Computed values

Formula, Symmetry, Theory, Remark, Formation energy [eV atom⁻¹], expt.
FeMn2Ni, P2/m, PBEsol, doubtful, 0.06, -
Mg2SiO4, I4/mmm, RPBE, doubtful: it includes the strain energy of another functional's geometry, -2.27, "Mg2SiO4 (forsterite, Pnma): formation enthalpy = -3.225 eV/atom (298 K)"
TiNbVN3, Imm2, PBE, -, -1.24, -
AuCuBr2, P-4m2, PET-OMat-S (machine-learned potential), doubtful: it includes the strain energy of another functional's geometry, -0.12, -
Mg5Co9P7, P-6, PBE, doubtful: the cell isn't fully relaxed, -0.39, -
Co2PSb, P-6m2, LDA, -, -0.23, -
Nb2SnO6, P-3m1, SevenNet-0 (machine-learned potential), -, -2.14, -
In5GaSb6, P3m1, PET-OMat-S (machine-learned potential), -, -0.11, -
K3RbSeTe4, Ima2, PBE, -, -0.60, -
antiperovskite La3InC, -, r2SCAN, doubtful: it includes the strain energy of another functional's geometry, -0.49, -
Hf3SiO4, Imm2, PBEsol, -, -2.19, -
NaGe2, P-3m1, TPSS, doubtful: it includes the strain energy of another functional's geometry, -0.06, -